Simulation summary

calcium chromium oxide Ca2Cr2O5 [#123], keeping the Ca2Ti2O5 lattice / DFT-PBEsol / electronic DOS in a window of about ±0.2 eV centered on the Fermi energy: 0.592 states/eV per atom / spin polarization near the Fermi level: 94.09 % / maximum site-projected spin moment: 2.295 μ_B
barium strontium copper phosphide BaSrCuP2 [#36] / DFT (LDA) / electronic DOS in a window of about ±0.2 eV centered on the Fermi energy: 0.612 states/eV per atom
nickel aluminum sulfide NiAl2S4 [#12], keeping the NiCr2S4 lattice / WC / electronic DOS in a window of about ±0.2 eV centered on the Fermi energy: 0.417 states/eV per atom
rhombohedral europium oxyfluoride / DFT-PBEsol / electronic DOS in a window of about ±0.2 eV centered on the Fermi energy: 1.571 states/eV per atom / spin polarization near the Fermi level: 100 % / maximum site-projected spin moment: 6.021 μ_B
molybdenum tantalum sulfide MoTaS4 [#187], -1.5% [0001] uniaxial strain / DFT-HSE06 / electronic DOS in a window of about ±0.2 eV centered on the Fermi energy: 0.309 states/eV per atom
ZrHf4Co intermetallic [#123] / TM / electronic DOS in a window of about ±0.2 eV centered on the Fermi energy: 1.097 states/eV per atom
manganese hafnium silicide Mn2Hf3Si4 [#12], +2.25% isotropic strain within the (001) plane / DFT-PBEsol / electronic DOS in a window of about ±0.2 eV centered on the Fermi energy: 0.577 states/eV per atom / total energy per atom referenced to zero strain: 15.89 meV atom⁻¹ / mean biaxial stress (tension positive): 7.320 GPa
CoPtAs [P4/nmm] / r2SCAN-L / electronic DOS in a window of about ±0.2 eV centered on the Fermi energy: 0.293 states/eV per atom
Sc4Pt2PdLi intermetallic [#166], keeping the Sc4Pt2PdCu lattice / DFT-PBEsol / electronic DOS in a window of about ±0.2 eV centered on the Fermi energy: 0.805 states/eV per atom
gallium boride GaB2 [#191] / DFT (LDA) / electronic DOS in a window of about ±0.2 eV centered on the Fermi energy: 0.152 states/eV per atom / mean Fermi velocity ⟨vF⟩: 16.00 10⁵ m/s
strontium cobalt copper germanide SrCoCuGe2 [#119] / DFT-PBEsol / electronic DOS in a window of about ±0.2 eV centered on the Fermi energy: 0.705 states/eV per atom / spin polarization near the Fermi level: -14.52 % / maximum site-projected spin moment: 0.505 μ_B
sodium neodymium oxide NaNdO2 [#166] / DFT-PBEsol / electronic DOS in a window of about ±0.2 eV centered on the Fermi energy: 1.071 states/eV per atom / mean Fermi velocity ⟨vF⟩: 0.908 10⁵ m/s / spin polarization near the Fermi level: 100 % / maximum site-projected spin moment: 2.840 μ_B
Mn5Co intermetallic [#189], shear strain of +3% between the [0001] and [11-20] directions / DFT (LDA) / electronic DOS in a window of about ±0.2 eV centered on the Fermi energy: 1.234 states/eV per atom
Pd2CuSn intermetallic [#123] / optB88-vdW / electronic DOS in a window of about ±0.2 eV centered on the Fermi energy: 0.434 states/eV per atom / mean Fermi velocity ⟨vF⟩: 6.322 10⁵ m/s / isotropic shear modulus μ (Hill approximation): 41.36 GPa / Young's modulus (Voigt–Reuss–Hill average): 113.0 GPa / single-crystal elastic constant C11: 178.4 GPa / single-crystal elastic constant C12: 114.9 GPa
tin germanide SnGe3 [#160] / DFT-PBEsol / electronic DOS in a window of about ±0.2 eV centered on the Fermi energy: 0.064 states/eV per atom
tantalum titanium selenide TaTi2Se6 [#12], keeping the TaSn2Se6 lattice / r2SCAN+D3(BJ) / electronic DOS in a window of about ±0.2 eV centered on the Fermi energy: 0.538 states/eV per atom / spin polarization near the Fermi level: 76.21 % / maximum site-projected spin moment: 0.359 μ_B
Ti2MnPt2CuSn2 [#115] / DFT-r2SCAN (remark: doubtful) / electronic DOS in a window of about ±0.2 eV centered on the Fermi energy: 0.533 states/eV per atom / spin polarization near the Fermi level: -46.46 % / isotropic shear modulus μ (Hill approximation): 36.97 GPa / Young's modulus (Voigt–Reuss–Hill average): 102.2 GPa / single-crystal elastic constant C11: 198.1 GPa / single-crystal elastic constant C12: 96.36 GPa
tungsten palladium selenide WPd2Se6 [#12] / r2SCAN-L / electronic DOS in a window of about ±0.2 eV centered on the Fermi energy: 0.661 states/eV per atom
Ti4Ni5Ga [P4/mmm] / DFT-r2SCAN / electronic DOS in a window of about ±0.2 eV centered on the Fermi energy: 1.083 states/eV per atom
TaTiCo3Al3 intermetallic [#25] / DFT-r2SCAN (remark: doubtful: the cells may be in different spin or electronic states, so their differences needn't come from the stated change) / electronic DOS in a window of about ±0.2 eV centered on the Fermi energy: 0.694 states/eV per atom
MoTiCSi [#160], at a pressure of 3 GPa / DFT-PBEsol / electronic DOS in a window of about ±0.2 eV centered on the Fermi energy: 0.789 states/eV per atom / mean Fermi velocity ⟨vF⟩: 3.534 10⁵ m/s
FeS (ferrous sulfide) [#187], at a pressure of 6 GPa / MS1 (remark: not the ground state) / electronic DOS in a window of about ±0.2 eV centered on the Fermi energy: 0.685 states/eV per atom / mean Fermi velocity ⟨vF⟩: 3.887 10⁵ m/s / spin polarization near the Fermi level: -10.94 % / maximum site-projected spin moment: 2.878 μ_B; vs expt.: FeS (hexagonal) at ambient pressure: ordered moment 4 μB (for Fe, neutron diffraction)
ScRhSnAl4 [P4/mmm], -0.5% biaxial strain in the (100) plane / DFT-r2SCAN / electronic DOS in a window of about ±0.2 eV centered on the Fermi energy: 0.294 states/eV per atom / total energy per atom referenced to zero strain: 0.650 meV atom⁻¹ / mean biaxial stress (tension positive): -1.212 GPa
vanadium ruthenium silicide V5RuSi2 [#115] / DFT-PBEsol / electronic DOS in a window of about ±0.2 eV centered on the Fermi energy: 0.517 states/eV per atom / isotropic shear modulus μ (Hill approximation): 137.8 GPa / Young's modulus (Voigt–Reuss–Hill average): 345.0 GPa / single-crystal elastic constant C11: 415.8 GPa / single-crystal elastic constant C12: 141.5 GPa / single-crystal elastic constant C13: 124.7 GPa
Sc2Cu2Al2InSn [#65], +2.25% isotropic strain within the (100) plane / DFT-HSE06 / electronic DOS in a window of about ±0.2 eV centered on the Fermi energy: 0.364 states/eV per atom / mean biaxial stress (tension positive): 3.602 GPa
HfNi3Si4 [Pm] / SOGGA / electronic DOS in a window of about ±0.2 eV centered on the Fermi energy: 0.394 states/eV per atom
Sc5Ag4Cd intermetallic [#123], keeping the Sc5Ag4In lattice / DFT (LDA) / electronic DOS in a window of about ±0.2 eV centered on the Fermi energy: 0.942 states/eV per atom
La4AsPTe2 [#25], -1% isotropic strain within the (001) plane / r2SCAN+SOC / electronic DOS in a window of about ±0.2 eV centered on the Fermi energy: 0.347 states/eV per atom
lithium calcium zirconium arsenide Li2CaZrAs4 [#99], +1.5% isotropic strain within the (110) plane / DFT (LDA) / electronic DOS in a window of about ±0.2 eV centered on the Fermi energy: 0.337 states/eV per atom
indium copper iron selenide InCuFe2Se4 [#121] / OFR2 / electronic DOS in a window of about ±0.2 eV centered on the Fermi energy: 0.580 states/eV per atom / maximum site-projected spin moment: 3.001 μ_B
HfZrNi2Au [Cmmm] / revTPSS / electronic DOS in a window of about ±0.2 eV centered on the Fermi energy: 0.596 states/eV per atom
Sc2SnN [P63/mmc] / DFT-HSE06 / electronic DOS in a window of about ±0.2 eV centered on the Fermi energy: 0.269 states/eV per atom